Relaxed structures from a DFT study of 4H-SiC (P63mc) with Te on 0.781% of the C sites (3.8×10²⁰ cm⁻³); periodic array of neutral dopants, site beside 4 Si (hexagonal), at the undoped r2SCAN lattice

They can include metastable forms, forms that only their symmetry keeps from distorting, and reference structures, such as a clean host or a free molecule. Many lattices were held, and may come from another functional.

A doped cell (127 C, 128 Si and 1 Te atoms), relaxed in r2SCAN on the undoped crystal's lattice:
256
Lattice="12.3113 0 0 -6.1556 10.6619 0 0 0 20.1545" pbc="T T T"
Si 3.077 0.006 0.007
Si 6.149 0.001 0.02
Si 9.233 0.004 0.012
Si -1.539 2.669 0.011
Si 1.543 2.662 0.007
Si 4.62 2.667 0.018
Si 7.694 2.673 0.017
Si -3.076 5.332 0.002
Si -0.001 5.33 0.004
Si 3.075 5.325 0.02
Si 6.162 5.327 0.017
Si -4.613 7.995 0.011
Si -1.54 7.996 0.004
Si 1.537 7.995 0.006
Si 4.62 7.994 0.012
C 0.002 0.001 1.89
C 3.081 -0.001 1.897
C 9.233 0 1.896
C -1.539 2.668 1.897
C 1.54 2.669 1.897
C 4.619 2.667 1.902
C 7.696 2.669 1.9
C -3.076 5.332 1.89
C 0 5.333 1.892
C 3.076 5.331 1.902
C 6.159 5.33 1.9
C -4.615 7.995 1.897
C -1.537 7.996 1.892
C 1.539 7.996 1.893
C 4.616 7.996 1.896
C -0.001 10.66 1.902
Si 0.002 1.777 2.52
Si 3.077 1.777 2.523
Si 6.156 1.777 2.526
Si 9.235 1.778 2.523
Si -1.538 4.444 2.521
Si 1.536 4.442 2.524
Si 4.617 4.443 2.526
Si 7.698 4.445 2.525
Si -3.076 7.108 2.521
Si -0.001 7.108 2.521
Si 3.077 7.108 2.523
Si 6.157 7.109 2.523
Si -4.615 9.775 2.52
Si -1.54 9.771 2.524
Si 1.539 9.772 2.523
Si 4.619 9.775 2.519
C 0 1.778 4.413
C 3.078 1.777 4.416
C 6.157 1.777 4.417
C 9.234 1.777 4.414
C -1.538 4.445 4.414
C 1.536 4.444 4.415
C 4.617 4.443 4.417
C 7.698 4.444 4.415
C -3.076 7.107 4.414
C -0.001 7.108 4.415
C 3.076 7.108 4.415
C 6.156 7.108 4.414
C -4.616 9.773 4.413
C -1.539 9.77 4.415
C 1.539 9.772 4.415
C 4.617 9.774 4.413
Si 0.001 0.001 5.03
Si 9.233 0 5.031
Si -1.538 2.668 5.032
Si 1.538 2.667 5.032
Si 4.616 2.665 5.035
Si 7.696 2.667 5.032
Si -3.076 5.332 5.037
Si -0.001 5.332 5.038
Si 3.075 5.331 5.033
Si 6.158 5.331 5.032
Si -4.615 7.996 5.032
Si -1.538 7.996 5.038
Si 1.537 7.995 5.035
Si 4.617 7.996 5.031
Si -3.076 10.66 5.032
Si -0.002 10.66 5.033
C 0.002 0.001 6.916
C 9.231 0.001 6.917
C -1.539 2.669 6.919
C 1.539 2.669 6.917
C 4.617 2.665 6.921
C 7.695 2.669 6.916
C -3.076 5.332 6.924
C -0.001 5.332 6.927
C 3.074 5.329 6.918
C 6.159 5.33 6.916
C -4.614 7.995 6.919
C -1.539 7.995 6.927
C 1.536 7.995 6.922
C 4.616 7.994 6.917
C -3.075 10.66 6.917
C -0.003 10.659 6.918
Si 1.548 0.893 7.534
Si 4.616 0.888 7.548
Si 7.686 0.893 7.534
Si 10.772 0.892 7.536
Si 3.078 3.554 7.548
Si 6.156 3.554 7.546
Si 9.233 3.555 7.55
Si 4.616 6.209 7.534
Si 7.695 6.218 7.55
Si 3.074 8.883 7.538
Si 6.159 8.883 7.536
Si 0 3.555 7.552
Si -1.539 6.219 7.558
Si 1.538 6.218 7.554
Si -3.077 8.885 7.552
Si -0.001 8.885 7.554
C 1.558 0.899 9.417
C 4.617 0.89 9.441
C 7.674 0.899 9.42
C 10.771 0.892 9.427
C 0 3.554 9.448
C 3.079 3.553 9.441
C 6.156 3.554 9.437
C 9.231 3.555 9.444
C 4.616 6.197 9.42
C 7.694 6.217 9.444
C -3.078 8.885 9.448
C 3.074 8.883 9.431
C 6.158 8.882 9.427
C -1.539 6.22 9.454
C 1.539 6.219 9.451
C -0.001 8.885 9.451
Si 0.029 0.017 10.006
Si 9.205 0.017 10.006
Si 4.617 7.963 10.006
Si 3.082 0.003 10.066
Si 6.148 0.002 10.068
Si 1.544 2.668 10.066
Si 4.619 2.667 10.063
Si 7.69 2.67 10.062
Si 10.77 2.668 10.064
Si -3.078 5.331 10.073
Si 0 5.329 10.078
Si 3.076 5.323 10.068
Si 6.157 5.324 10.062
Si -1.54 7.997 10.078
Si 1.537 7.995 10.071
Si 7.695 7.993 10.064
C 0.033 0.019 11.878
C 9.193 0.021 11.888
C 4.622 2.668 11.945
C 4.615 7.951 11.888
C 3.08 0.006 11.95
C 6.148 0.004 11.957
C 1.546 2.664 11.95
C 7.687 2.667 11.953
C 10.767 2.665 11.954
C 0.001 5.328 11.967
C 3.078 5.322 11.957
C 6.153 5.324 11.953
C 9.232 5.33 11.963
C -1.541 7.999 11.967
C 1.539 7.996 11.969
C 7.692 7.992 11.954
Si 4.611 9.77 12.203
Si 0.005 1.789 12.583
Si 3.089 1.783 12.591
Si 6.149 1.78 12.593
Si 9.223 1.789 12.58
Si -1.54 4.442 12.598
Si 1.539 4.433 12.607
Si 4.616 4.435 12.593
Si 7.694 4.442 12.591
Si -3.079 7.108 12.598
Si -0.006 7.105 12.602
Si 3.072 7.091 12.583
Si 6.16 7.093 12.58
Si -4.603 9.772 12.583
Si -1.547 9.778 12.607
Si 1.522 9.777 12.583
C 3.124 1.803 14.464
C 6.154 1.781 14.493
C 9.19 1.834 14.49
C 0.003 1.859 14.457
C -1.543 4.445 14.492
C 1.536 4.423 14.498
C 4.62 4.439 14.493
C 7.699 4.445 14.488
C 3.038 7.043 14.489
C 6.183 7.042 14.49
C -3.078 7.103 14.492
C -0.007 7.104 14.494
C -4.544 9.735 14.457
C -1.557 9.781 14.498
C 1.463 9.772 14.489
Te 4.743 9.846 14.551
Si 6.093 0.005 15.124
Si -1.533 2.676 15.122
Si 4.621 2.668 15.12
Si 7.665 2.702 15.125
Si -3.072 5.334 15.12
Si 0.004 5.32 15.119
Si 3.051 5.274 15.124
Si 6.172 5.287 15.125
Si -4.605 7.997 15.122
Si -1.546 8.005 15.119
Si 1.522 7.987 15.127
Si 3.063 0.05 15.16
Si 1.575 2.628 15.16
Si 8.899 0.182 15.258
Si 4.607 7.616 15.258
Si 0.622 0.359 15.389
C 6.155 0.006 17.016
C -1.535 2.665 17.01
C 4.618 2.666 17.018
C 7.69 2.672 17.017
C -3.078 5.331 17.007
C -0.003 5.333 17.007
C 3.083 5.328 17.016
C 6.159 5.323 17.017
C -4.615 7.999 17.01
C -1.538 7.993 17.007
C 1.536 7.994 17.01
C -0.001 -0.001 17.114
C 9.188 0.023 17.077
C 1.551 2.716 17.05
C 4.613 7.945 17.077
C -3.028 10.648 17.05
Si 1.582 0.913 17.611
Si 9.234 3.557 17.643
Si -1.537 6.22 17.634
Si 1.538 6.21 17.642
Si 7.697 6.219 17.643
Si -0.009 8.888 17.642
Si 4.625 0.886 17.664
Si 7.659 0.909 17.692
Si 10.774 0.896 17.664
Si 0.011 3.564 17.652
Si 3.079 3.562 17.664
Si 6.154 3.553 17.654
Si 4.617 6.178 17.692
Si -3.064 8.889 17.652
Si 3.064 8.877 17.656
Si 6.163 8.882 17.664
C 1.555 0.898 19.542
C -0.002 3.555 19.544
C 6.157 3.555 19.546
C 9.233 3.555 19.538
C -1.538 6.22 19.531
C 1.541 6.218 19.537
C 7.695 6.219 19.538
C -3.078 8.883 19.544
C 0 8.888 19.537
C 3.078 8.885 19.543
C 4.623 0.895 19.554
C 7.683 0.896 19.567
C 10.768 0.894 19.55
C 3.087 3.556 19.554
C 4.618 6.205 19.567
C 6.158 8.878 19.55
Si 0.014 0.008 20.151

A doped cell (127 C, 128 Si and 1 Te atoms), relaxed in r2SCAN on the undoped crystal's lattice:
256
Lattice="12.3113 0 0 -6.1556 10.6619 0 0 0 20.1545" pbc="T T T"
Si 0 0.001 0.005
Si 3.079 0.001 0.003
Si 6.156 0.001 0.003
Si 9.232 0.001 0.003
Si -1.54 2.668 0.004
Si 1.54 2.668 0.004
Si 4.619 2.668 0.008
Si 7.692 2.668 0.008
Si -3.079 5.333 0.006
Si 0 5.334 0.002
Si 3.079 5.333 0.006
Si 6.156 5.33 0.009
Si -4.617 7.997 0.004
Si -1.538 7.997 0.001
Si 1.538 7.997 0.001
Si 4.617 7.997 0.004
C 0 0 1.889
C 3.079 0 1.889
C 6.156 0 1.887
C 9.232 0 1.889
C -1.539 2.666 1.889
C 1.539 2.666 1.889
C 4.618 2.666 1.892
C 7.693 2.666 1.892
C -3.078 5.332 1.89
C 0 5.333 1.887
C 3.078 5.332 1.89
C 6.156 5.329 1.893
C -4.616 7.997 1.889
C -1.538 7.996 1.886
C 1.538 7.996 1.886
C 4.616 7.997 1.889
Si 0 1.778 2.515
Si 3.079 1.778 2.516
Si 6.156 1.776 2.52
Si 9.232 1.778 2.516
Si -1.538 4.445 2.515
Si 1.538 4.445 2.515
Si 4.617 4.442 2.521
Si 7.695 4.442 2.521
Si -3.075 7.108 2.515
Si 0 7.108 2.517
Si 3.075 7.108 2.515
Si 6.156 7.107 2.517
Si -4.616 9.773 2.515
Si -1.537 9.772 2.514
Si 1.537 9.772 2.514
Si 4.616 9.773 2.515
C 0 1.777 4.407
C 3.079 1.777 4.407
C 6.156 1.775 4.412
C 9.232 1.777 4.407
C -1.538 4.447 4.404
C 1.538 4.447 4.404
C 4.617 4.442 4.412
C 7.694 4.442 4.412
C -3.073 7.107 4.404
C 0 7.107 4.41
C 3.073 7.107 4.404
C 6.156 7.106 4.408
C -4.615 9.772 4.406
C -1.534 9.77 4.404
C 1.534 9.77 4.404
C 4.615 9.772 4.406
Si -1.54 2.673 5.019
Si 1.54 2.673 5.019
Si 4.618 2.665 5.034
Si 7.693 2.665 5.034
Si -3.077 5.331 5.03
Si 0 5.332 5.033
Si 3.077 5.331 5.03
Si 6.156 5.329 5.036
Si -4.61 7.991 5.019
Si -1.537 7.995 5.032
Si 1.537 7.995 5.032
Si 4.61 7.991 5.019
Si -6.156 10.66 5.018
Si -3.069 10.658 5.017
Si 0 10.66 5.033
Si 3.069 10.658 5.017
C -1.542 2.679 6.898
C 1.542 2.679 6.898
C 4.619 2.664 6.92
C 7.693 2.664 6.92
C -3.077 5.331 6.914
C 0 5.332 6.92
C 3.077 5.331 6.914
C 6.156 5.329 6.923
C -4.605 7.985 6.901
C -1.537 7.995 6.92
C 1.537 7.995 6.92
C 4.605 7.985 6.901
C -3.062 10.654 6.897
C 0 10.659 6.921
C 3.062 10.654 6.897
C 6.156 10.658 6.917
Si 1.576 0.907 7.486
Si 4.622 0.889 7.55
Si 7.689 0.889 7.55
Si 10.735 0.907 7.486
Si 0 3.556 7.549
Si 3.083 3.56 7.547
Si 9.228 3.56 7.547
Si 6.156 8.839 7.492
Si -3.074 8.882 7.545
Si 3.074 8.882 7.545
Si 6.156 3.552 7.558
Si -1.541 6.218 7.553
Si 1.541 6.218 7.553
Si 4.613 6.211 7.552
Si 7.698 6.211 7.552
Si 0 8.883 7.556
C 1.58 0.904 9.363
C 4.619 0.888 9.446
C 7.692 0.888 9.446
C 10.731 0.904 9.363
C 0 3.555 9.445
C 3.085 3.558 9.434
C 9.227 3.558 9.434
C -1.545 6.22 9.441
C 1.545 6.22 9.441
C 4.614 6.211 9.447
C 7.698 6.211 9.447
C 6.156 8.83 9.379
C -3.076 8.882 9.444
C 3.076 8.882 9.444
C 6.156 3.551 9.452
C 0 8.884 9.451
Si 6.156 10.654 9.624
Si 6.156 0 10.073
Si 1.553 2.675 10.06
Si 4.613 2.667 10.079
Si 7.698 2.667 10.079
Si 10.758 2.675 10.06
Si -3.072 5.325 10.085
Si 3.072 5.325 10.085
Si 6.156 5.329 10.08
Si 0 5.351 10.071
Si -4.605 7.981 10.064
Si -1.535 7.989 10.079
Si 1.535 7.989 10.079
Si 4.605 7.981 10.064
Si -3.067 10.656 10.063
Si 3.067 10.656 10.063
C 1.624 2.701 11.92
C 10.688 2.701 11.92
C 0 5.402 11.927
C 6.156 0.008 11.961
Te 0 0.155 11.98
C 4.625 2.665 11.969
C 7.686 2.665 11.969
C -3.061 5.315 11.971
C 3.061 5.315 11.971
C 6.156 5.323 11.97
C 4.586 7.927 11.962
C 7.726 7.927 11.962
C -1.542 8.004 11.97
C 1.542 8.004 11.97
C -3.006 10.657 11.964
C 3.006 10.657 11.964
Si 3.089 1.786 12.598
Si 6.156 1.787 12.6
Si 9.222 1.786 12.598
Si -1.476 4.447 12.62
Si 1.476 4.447 12.62
Si 4.605 4.441 12.598
Si 7.706 4.441 12.598
Si -3.049 7.054 12.599
Si 0 7.124 12.582
Si 3.049 7.054 12.599
Si 6.156 7.088 12.609
Si -1.496 9.773 12.6
Si 1.496 9.773 12.6
Si -4.3 9.578 12.723
Si 4.3 9.578 12.723
Si 0 2.511 12.83
C 3.073 1.778 14.503
C 6.156 1.78 14.497
C 9.238 1.778 14.503
C 4.616 4.444 14.499
C 7.695 4.444 14.499
C -1.554 4.462 14.523
C 1.554 4.462 14.523
C -3.075 7.105 14.5
C 0 7.115 14.487
C 3.075 7.105 14.5
C 6.156 7.111 14.507
C -1.532 9.777 14.499
C 1.532 9.777 14.499
C 0 1.829 14.578
C -4.576 9.748 14.556
C 4.576 9.748 14.556
Si 0 0.009 15.118
Si 6.156 0.007 15.127
Si 4.617 2.669 15.121
Si 7.695 2.669 15.121
Si 0 5.337 15.124
Si 3.084 5.335 15.136
Si 6.156 5.325 15.123
Si 9.227 5.335 15.136
Si -1.534 7.995 15.119
Si 1.534 7.995 15.119
Si 3.102 0.011 15.152
Si 9.209 0.011 15.152
Si -1.554 2.692 15.166
Si 1.554 2.692 15.166
Si 4.608 7.971 15.157
Si 7.703 7.971 15.157
C 0 0 17.009
C 3.085 0.005 17.028
C 6.156 0.004 17.015
C 9.226 0.005 17.028
C 1.55 2.674 17.042
C 4.618 2.668 17.013
C 7.693 2.668 17.013
C 10.761 2.674 17.042
C 0 5.337 17.016
C 3.085 5.335 17.026
C 6.156 5.332 17.014
C 9.226 5.335 17.026
C -1.539 7.998 17.009
C 1.539 7.998 17.009
C 4.617 7.99 17.031
C 7.695 7.99 17.031
Si 1.541 0.892 17.649
Si 10.77 0.892 17.649
Si 6.156 3.555 17.642
Si -1.54 6.221 17.643
Si 1.54 6.221 17.643
Si -3.074 8.885 17.647
Si 0 8.886 17.639
Si 3.074 8.885 17.647
Si 6.156 8.885 17.648
Si 4.621 0.895 17.65
Si 7.69 0.895 17.65
Si 0 3.562 17.651
Si 3.086 3.56 17.656
Si 9.225 3.56 17.656
Si 4.62 6.215 17.656
Si 7.692 6.215 17.656
C 1.538 0.888 19.539
C 4.618 0.892 19.54
C 7.693 0.892 19.54
C 10.773 0.888 19.539
C 0 3.557 19.541
C 3.082 3.556 19.545
C 6.156 3.556 19.536
C 9.229 3.556 19.545
C -1.54 6.221 19.536
C 1.54 6.221 19.536
C 4.619 6.219 19.545
C 7.692 6.219 19.545
C -3.077 8.885 19.538
C 0 8.887 19.532
C 3.077 8.885 19.538
C 6.156 8.887 19.538

A doped cell (127 C, 128 Si and 1 Te atoms), relaxed in r2SCAN on the undoped crystal's lattice:
256
Lattice="12.3113 0 0 -6.1556 10.6619 0 0 0 20.1545" pbc="T T T"
Si 0.004 0.003 0.011
Si 3.083 0 0.017
Si 6.15 0 0.017
Si 9.229 0.003 0.011
Si -1.539 2.669 0.01
Si 1.541 2.67 0.017
Si 4.617 2.665 0.016
Si 7.692 2.67 0.017
Si -3.077 5.331 0.004
Si -0.001 5.331 0.004
Si 3.075 5.326 0.017
Si 6.159 5.326 0.017
Si -4.613 7.994 0.01
Si -1.539 7.995 0.004
Si 1.536 7.994 0.01
Si 4.617 7.991 0.011
C 0.001 0.001 1.895
C 9.233 0.001 1.895
C -1.539 2.667 1.895
C 1.538 2.668 1.9
C 4.617 2.665 1.9
C 7.695 2.668 1.9
C -3.077 5.332 1.891
C -0.001 5.332 1.891
C 3.075 5.33 1.9
C 6.158 5.33 1.9
C -4.615 7.995 1.895
C -1.539 7.995 1.891
C 1.537 7.995 1.895
C 4.617 7.995 1.895
C -3.075 10.66 1.9
C -0.002 10.66 1.9
Si 0 1.778 2.523
Si 3.078 1.777 2.525
Si 6.156 1.777 2.525
Si 9.234 1.778 2.523
Si -1.539 4.444 2.522
Si 1.536 4.444 2.525
Si 4.617 4.443 2.525
Si 7.697 4.444 2.525
Si -3.076 7.107 2.522
Si -0.002 7.107 2.522
Si 3.077 7.108 2.523
Si 6.157 7.108 2.523
Si -4.616 9.773 2.523
Si -1.539 9.77 2.525
Si 1.538 9.773 2.523
Si 4.617 9.773 2.521
C 0 1.778 4.414
C 3.078 1.777 4.416
C 6.156 1.777 4.416
C 9.234 1.778 4.414
C -1.539 4.444 4.415
C 1.536 4.444 4.415
C 4.617 4.443 4.416
C 7.697 4.444 4.415
C -3.076 7.107 4.415
C -0.001 7.107 4.415
C 3.077 7.108 4.414
C 6.156 7.108 4.414
C -4.616 9.773 4.414
C -1.539 9.771 4.415
C 1.539 9.773 4.414
C 4.617 9.773 4.413
Si 0.001 0 5.031
Si 9.233 0 5.031
Si -1.539 2.668 5.034
Si 1.538 2.667 5.034
Si 4.617 2.665 5.036
Si 7.695 2.667 5.034
Si -3.077 5.332 5.038
Si -0.001 5.332 5.038
Si 3.076 5.331 5.034
Si 6.158 5.331 5.034
Si -4.615 7.995 5.034
Si -1.539 7.995 5.038
Si 1.537 7.995 5.034
Si 4.617 7.996 5.031
Si -3.077 10.66 5.034
Si -0.001 10.66 5.034
C 0.002 0.001 6.918
C 9.231 0.001 6.918
C -1.539 2.669 6.92
C 1.539 2.669 6.918
C 4.617 2.665 6.922
C 7.695 2.669 6.918
C -3.077 5.331 6.926
C -0.001 5.331 6.926
C 3.075 5.329 6.918
C 6.159 5.329 6.918
C -4.614 7.995 6.92
C -1.539 7.995 6.926
C 1.536 7.995 6.92
C 4.617 7.994 6.918
C -3.075 10.66 6.918
C -0.003 10.66 6.918
Si 1.547 0.893 7.536
Si 4.617 0.889 7.549
Si 7.686 0.893 7.536
Si 10.772 0.893 7.537
Si 3.078 3.554 7.549
Si 6.156 3.554 7.549
Si 4.617 6.21 7.536
Si 3.074 8.883 7.537
Si 6.159 8.883 7.537
Si 0 3.555 7.552
Si 9.233 3.555 7.552
Si -1.539 6.219 7.557
Si 1.538 6.219 7.552
Si 7.695 6.219 7.552
Si -3.077 8.885 7.552
Si -0.001 8.885 7.552
C 1.558 0.9 9.421
C 4.617 0.89 9.441
C 7.675 0.9 9.421
C 10.772 0.893 9.429
C 0.001 3.554 9.448
C 3.079 3.553 9.441
C 6.155 3.553 9.441
C 9.233 3.554 9.448
C 1.539 6.219 9.448
C 4.617 6.197 9.421
C 7.694 6.219 9.448
C -3.077 8.885 9.448
C -0.001 8.885 9.448
C 3.074 8.883 9.429
C 6.16 8.883 9.429
C -1.539 6.219 9.453
Si 0.028 0.016 10.006
Si 9.205 0.016 10.006
Si 4.617 7.964 10.006
Si 3.084 0.002 10.065
Si 6.149 0.002 10.065
Si -1.539 2.668 10.066
Si 1.544 2.67 10.065
Si 4.617 2.665 10.065
Si 7.689 2.67 10.065
Si -3.078 5.331 10.075
Si 0 5.331 10.075
Si 3.076 5.324 10.065
Si 6.157 5.324 10.065
Si -4.615 7.995 10.066
Si -1.539 7.997 10.075
Si 1.537 7.995 10.066
C 0.04 0.023 11.888
C 9.194 0.023 11.888
C 4.617 7.951 11.888
C 3.082 0.005 11.955
C 6.151 0.005 11.955
C -1.539 2.665 11.962
C 1.545 2.667 11.955
C 4.617 2.665 11.951
C 7.688 2.667 11.955
C -3.079 5.33 11.965
C 0.001 5.33 11.965
C 3.08 5.325 11.955
C 6.154 5.325 11.955
C -4.617 7.997 11.962
C -1.539 7.997 11.965
C 1.54 7.997 11.962
Si 4.617 9.773 12.179
Si 0.01 1.789 12.58
Si 3.083 1.78 12.592
Si 6.15 1.78 12.592
Si 9.223 1.789 12.58
Si -1.539 4.445 12.598
Si 1.54 4.442 12.594
Si 4.617 4.436 12.592
Si 7.693 4.442 12.594
Si -3.075 7.107 12.598
Si -0.002 7.107 12.598
Si 3.072 7.093 12.58
Si 6.161 7.093 12.58
Si -4.601 9.776 12.58
Si -1.539 9.775 12.594
Si 1.523 9.776 12.58
C 0.029 1.847 14.482
C 3.089 1.783 14.489
C 6.145 1.783 14.489
C 9.204 1.847 14.482
C -1.539 4.446 14.492
C 1.537 4.443 14.49
C 4.617 4.43 14.489
C 7.696 4.443 14.49
C 3.032 7.048 14.482
C 6.202 7.048 14.482
C -3.075 7.106 14.492
C -0.003 7.106 14.492
C -4.542 9.764 14.482
C -1.539 9.771 14.49
C 1.464 9.764 14.482
Te 4.617 9.773 14.54
Si 3.119 0.011 15.13
Si 6.114 0.011 15.13
Si -1.539 2.682 15.127
Si 1.569 2.696 15.13
Si 4.617 2.665 15.123
Si 7.664 2.696 15.13
Si -3.076 5.332 15.121
Si -0.002 5.332 15.121
Si 3.067 5.29 15.13
Si 6.167 5.29 15.13
Si -4.602 7.988 15.127
Si -1.539 7.994 15.121
Si 1.525 7.988 15.127
Si 0.411 0.237 15.297
Si 8.823 0.237 15.297
Si 4.617 7.522 15.297
C 3.091 0 17.021
C 6.142 0 17.021
C -1.539 2.666 17.011
C 1.546 2.677 17.021
C 4.617 2.665 17.016
C 7.688 2.677 17.021
C -3.077 5.331 17.007
C 0 5.331 17.007
C 3.071 5.319 17.021
C 6.162 5.319 17.021
C -4.616 7.996 17.011
C -1.539 7.996 17.007
C 1.539 7.996 17.011
C 0.034 0.02 17.092
C 9.199 0.02 17.092
C 4.617 7.957 17.092
Si 0.007 3.56 17.645
Si 9.227 3.56 17.645
Si -1.539 6.219 17.633
Si 1.537 6.211 17.645
Si 7.696 6.211 17.645
Si -3.069 8.888 17.645
Si -0.009 8.888 17.645
Si 1.578 0.911 17.681
Si 4.617 0.887 17.657
Si 7.656 0.911 17.681
Si 10.772 0.897 17.664
Si 3.076 3.555 17.657
Si 6.157 3.555 17.657
Si 4.617 6.174 17.681
Si 3.07 8.88 17.664
Si 6.163 8.88 17.664
C 4.617 0.891 19.547
C 10.772 0.892 19.548
C 0.001 3.554 19.538
C 3.08 3.553 19.547
C 6.154 3.553 19.547
C 9.233 3.554 19.538
C -1.539 6.219 19.53
C 1.54 6.219 19.538
C 7.694 6.219 19.538
C -3.078 8.886 19.538
C 0 8.886 19.538
C 3.075 8.883 19.548
C 6.159 8.883 19.548
C 1.553 0.896 19.563
C 7.681 0.896 19.563
C 4.617 6.204 19.563
